Computed values

monoclinic CaY2Te2Se2 (P2/m) by DFT (r2SCAN) => magnetic moment 0.00 μB/atom
hexagonal LaHgGa (P63mc) by DFT (r2SCAN) => magnetic moment 0.00 μB/atom
monoclinic Sc3In2Te6 (C2/m) by DFT (r2SCAN) => magnetic moment 0.00 μB/atom
orthorhombic SrMnSnS4 (Fdd2) by r²SCAN+rVV10 => magnetic moment 0.00 μB/atom
rhombohedral Ba7Hf(BO3)6 (R-3) by DFT (r2SCAN) => magnetic moment 0.00 μB/atom
Ag2CdSiTe4 (I-42m) by r²SCAN+rVV10 => magnetic moment 0.00 μB/atom
triclinic LiMoO(PO4) (P-1) by r²SCAN+U => magnetic moment 0.00 μB/atom
nickelskutterudite (NiAs3) by DFT (r2SCAN) => magnetic moment 0.00 μB/atom